Calculated properties

RPBE run on Sn4/Co(0001), lowest form found, unreacted with the surface (remark: the same calculation in r2SCAN+rVV10 missed its lab check) finished: energy gain per atom on clustering of isolated adatoms (positive if clustering is favorable) = 0.18 eV, energy cost of splitting off one atom as an isolated adatom = 0.21 eV, cohesive energy per atom of the adsorbed cluster, including its bonding to the surface, vs. free atoms (positive = bound) = 3.56 eV, E_2 + E_2 − EN (adsorbed clusters, N the total number of atoms) = 0.27 eV